Calculations on a C atom (bonded to 2 H and 2 C) of intact adsorbed EtCOOH on bare monoclinic HfO2(-111) (coverage 0.76 per nm²) with HSE06 ΔSCF on r²SCAN+rVV10 geometries (remark: its lab check passed, but had no case like this; at best metastable, as a reacted form is lower; a bond of the surface opens) yield a core-level C 1s binding energy (from the vacuum level of the adsorbate-free surface, calibrated to one measured line) of 290.07 eV.

Calculations on a C atom (bonded to 3 H and Al; one of 2 alike) of intact adsorbed AlMe2Cl on amorphous Si3N4 with 4.3 F and 4.3 NH per nm² (coverage 0.86 per nm²) with PBEsol ΔSCF on r²SCAN+rVV10 geometries (remark: its lab check passed, but had no case like this; one small patch, and a learned potential made the glass; the surface is metastable, as it has a lower form) yield a core-level C 1s binding energy (from the vacuum level of the adsorbate-free surface, calibrated to one measured line) of 287.80 eV.

With r²SCAN ΔSCF on r²SCAN+rVV10 geometries, we obtain for a C atom (in C2H4; bonded to 2 H and C, and to Ge of the surface) of reacted C2H4 (inserted into a surface Ge-Si bond) on Si0.5Ge0.5(100), with OH on each dimer's Si and H on its Ge, on alternate sides of the row (coverage 0.82 per nm²) (remark: one random arrangement of the alloy; other products may be lower) a core-level C 1s binding energy (from the vacuum level of the adsorbate-free surface, calibrated to one measured line) of 288.54 eV.

With PBEsol ΔSCF on r²SCAN+rVV10 geometries, we obtain for a C atom (bonded to H and 2 C; one of 5 alike) of intact adsorbed aniline on hydroxylated h-La2O3(0001) with 10.0 OH nm⁻² (0.83 nm⁻² coverage) (remark: its lab check passed, but had no case like this; one of several forms of this termination; the surface is metastable, as it has a lower form; a bond of the surface opens; a little less sure, as it converged slowly) a core-level C 1s binding energy (from the vacuum level of the adsorbate-free surface, calibrated to one measured line) of 288.95 eV.

With RPBE ΔSCF on r²SCAN+rVV10 geometries, we obtain for a C atom (bonded to 3 H and B, and to Ru of the surface; one of 3 alike) of intact adsorbed BMe3 on bare Ru(0001) (coverage 0.99 per nm²) (remark: its lab check passed, but had no case like this) a core-level C 1s binding energy (from the Fermi level, calibrated to one measured line) of 283.71 eV.

Calculations on a C atom (bonded to H and 2 C; one of 3 alike) of intact adsorbed pyridine on hydroxylated (0001) slab of wurtzite ZnO (bridging OH: 5.6 nm⁻²) (0.92 nm⁻² coverage) with r²SCAN ΔSCF on r²SCAN+rVV10 geometries (remark: the slab has an unscreened polarization field; the slab's own field lowers the top's lines by roughly 0.2 eV against the substrate's; a bond of the surface opens; less sure, as electrons probably drifted into a level that the hole pulls down) yield a core-level C 1s binding energy (from the vacuum level of the adsorbate-free surface, calibrated to one measured line) of 289.50 eV.

With RPBE ΔSCF on r²SCAN+rVV10 geometries, we obtain for a C atom (bonded to 3 H and C; one of 3 alike) of intact adsorbed tBuNH2 on adsorbate-free Mo(110) (0.89 nm⁻² coverage) (remark: its lab check passed, but had no case like this) a core-level C 1s binding energy (from the Fermi level, calibrated to one measured line) of 284.94 eV.

Calculations on a C atom (in C4H10AlO; bonded to 3 H and Al) of reacted AlMe2(OiPr) (split into C4H10AlO (on Ga and N) and CH3 (on Ga)) on bare, unpassivated (10-10) GaN (1.01 nm⁻² coverage) with r²SCAN ΔSCF on r²SCAN+rVV10 geometries (remark: its lab check passed, but had no case like this; other products may be lower) yield a core-level C 1s binding energy (from the vacuum level of the adsorbate-free surface, calibrated to one measured line) of 288.77 eV.